Simulation summary

HSE06 gives vacancy-assisted diffusion of substitutional sulfur on phosphorus sites in zinc blende GaP (doubly negative) (remark: this method missed its lab check) a three-dimensional diffusion barrier of 3.00 eV.
r2SCAN gives magnesium on the zinc site complexed with tin on the gallium site (MgZn–SnGa) in InGaZnO$_4$ (P2/m) (an ordered alloy) a binding energy of the complex (Mg$_{Zn}$[0] + Sn$_{Ga}$[+] ⇌ (Mg$_{Zn}$–Sn$_{Ga}$)[+], positive means attraction) of -0.01 eV.
HSE06 gives the Ag$_2$SnTeSe$_2$(100) surface (Cmc2$_1$) (outermost layer AgSe, subsurface SnTe, from the bulk band edges) an ionization potential of 5.55 eV.
r2SCAN gives the CaRh$_2$In$_2$(100) surface (P4/mbm) (outermost layer half a plane of Ca, subsurface RhIn) an E$_{surf}$ of 1.11 J m⁻².